formula, symmetry, case, functional, remark, result
amorphous InZnO_x (In/Zn = 1/3), -, "O atom (bonded to 1 In and 3 Zn at 2.00 to 2.06 Å), defect-free, quenched sample 7", r2SCAN, such values missed their lab check; a learned potential made the glass, quadrupole coupling C_Q of ¹⁷O 2.59 MHz; field-gradient asymmetry η 0.54
cubic boron nitride, F-43m, "pair made of oxygen at the nitrogen position and a boron vacancy defect, charge -1, spin 1/2, about Cs symmetry, nucleus: O with 3 B at 1.52 Å, part of the defect, 2.82 Å from the atom with the most spin", r2SCAN on HSE06 geometries, in a test radical the isotropic part was over 25% off the all-electron value, isotropic ¹⁷O hyperfine coupling a 2.77 MHz; axial ¹⁷O hyperfine coupling b (A∥ = a + 2b) -0.39 MHz
transition state of the gas-phase reaction HfCpCl3 + cyclo[OSiH2OSiH2OSiH2OSiH2] → Hf(OSiH2OSiH2OSiH2OSiH2(cyclo[CHCHCHCHCH]))Cl3, -, singlet path; second reactant: a molecular model of a siloxane ring of four Si; surface modeled: silica, ωB97X-D3(BJ), "another of the model's groups binds in the highest saddle, which may lie too low", Si-O Mayer bond order (breaking bond) 0.87
Ti substituting for Ni at the coincidence interface of NiAl(110) with Ru(0001), -, "one solute atom per 0.93 nm², matched at 8:15 surface cells, rotated by 30°, Ru strained by -0.2% and -2.2%", RPBE, "the same calculation in r2SCAN missed its lab check; an idealized interface, with no sites tried inside the Ru; the conductor would break within itself first", Rice-Wang change in the work of separation per solute atom (negative if embrittling) (solute on the Ru fracture surface) 0.51 eV
single interstitial Co atom in a-Y2O3, -, "charge 0, mean over cells", r2SCAN, not checked against measurements; a learned potential made the glass, barrier to migrate 10 Å from its lowest site 2.43 eV
bare Au(111), -, "ordered monolayer of the carboxylic acid C12H24O2 (R-COOH → RCOO* + ½ H2, R = undecyl), 4.58 molecules per nm², 1 per cell", optB88-vdW on rev-vdW-DF2 geometries, not checked against measurements; without the herringbone reconstruction, "reaction energy per molecule (from the uncoated surface and the gas, negative if favourable) -1.04 eV"
NiSi2, Fm-3m, "Hf migration by the vacancy mechanism, on Ni's site, paired with a vacancy of Ni", RPBE on r2SCAN geometries, not checked against measurements; activation energies built on it missed their lab check, migration barrier (in all three dimensions) 2.92 eV; top of the highest hop in which the guest moves (above the lowest guest-vacancy pair) 2.92 eV
"WBr5 + GeH3 → WBr4 + GeH3Br (abstraction, gas phase)", -, -, r2SCAN-D4//ωB97X-D3(BJ), the same calculation in ωB97M-V missed its lab check on transition metals' reaction enthalpies; strong spin-orbit coupling is left out, reaction enthalpy at 298 K -152.4 kJ/mol